Computed values

crystal	case	functional	remark	result
elementary step Ru(CH2CHCHCH2)(CO)3* → Ru(CH2CHCHCH)(CO)3* + H* on CO-covered Ru(0001) with 7.5 preadsorbed CO per nm²	1.59 nm² of surface per periodic cell	rev-vdW-DF2	this method missed its lab check on clean surfaces' barriers	activation barrier from the adsorbed reactant 0.88 eV; energy of the transition state relative to the gas-phase reactant -2.27 eV
elementary step NH3* → NH2* + H* on NH-covered Rh(211) with 9.4 preadsorbed NH per nm²	1.07 nm² of surface per periodic cell	optB88-vdW//rev-vdW-DF2	the same calculation in rev-vdW-DF2 missed its lab check on clean surfaces' barriers	activation barrier from the adsorbed reactant 1.15 eV; reverse activation barrier from the separately adsorbed products 1.02 eV; energy of the transition state relative to the gas-phase reactant 0.59 eV
CH3OH* → CH3O* + H* on Ir(111) with 1.9 hfac ligands per nm² preadsorbed	1.61 nm² cell, hfac: hexafluoroacetylacetonate	rev-vdW-DF2	this method missed its lab check on clean surfaces' barriers; the barrier may be too high, as the path starts above the reactants' lowest state	activation barrier from the adsorbed reactant 1.03 eV; reverse activation barrier from the separately adsorbed products 0.69 eV
reaction MoCp(CO)(NO)* → MoCp(NO)* + CO* on Mo(321)	-	RPBE//rev-vdW-DF2	-	activation barrier from the adsorbed reactant 0.54 eV
reaction Ni(dmap)2* → Ni(CH3N(CH3)CH2C(CH3)O)(dmap)* + H* on Al/Ni-terminated NiAl(110) precovered with 1.2 dmap per nm²	1.64 nm² cell, dmap: 1-dimethylamino-2-propoxide	optB88-vdW//rev-vdW-DF2	the same calculation in rev-vdW-DF2 missed its lab check on clean surfaces' barriers; the layer has a lower arrangement that the search missed; the search may have missed a lower arrangement of the layer	activation barrier from the adsorbed reactant 1.47 eV
the reaction CHCHCHC* → CHCHC* + CH* on Al/Cu-terminated θ-CuAl2(101)	-	optB88-vdW//rev-vdW-DF2	the same calculation in rev-vdW-DF2 missed its lab check	activation barrier from the adsorbed reactant 1.46 eV
SiH2Cl2* → SiHCl2* + H* step on Si-terminated CoSi2(111) at an N,N'-diisopropylacetamidinate (iPr-amd) precoverage of 1.3 nm⁻²	1.49 nm² cell, iPr-amd: N,N'-diisopropylacetamidinate	optB88-vdW//rev-vdW-DF2	the same calculation in rev-vdW-DF2 missed its lab check on clean surfaces' barriers	activation barrier from the adsorbed reactant 0.91 eV; reverse activation barrier from the separately adsorbed products 1.82 eV; energy of the transition state relative to the gas-phase reactant 0.41 eV